Computed values

RPBE//r²SCAN+rVV10 predicts that a rearranged form of bare monoclinic HfO2(001), after replacing 8.5 O per nm² by S (1.05 nm² surface cell) (remark: a rebuilt layer, which a real surface needn't reach) has a shift of the vacuum level from the unmodified surface (against the potential deep in the slab) of 0.91 eV.
HSE06//r²SCAN+rVV10 gives initially clean Si(100)-p(2×2) with buckled dimers after adsorption of 0.8 HBr molecules per nm² (1.18 nm² surface cell) (remark: r2SCAN+rVV10 missed its lab check on level shifts) a shift of the vacuum level from the unmodified surface (against the potential deep in the slab) of 0.08 eV.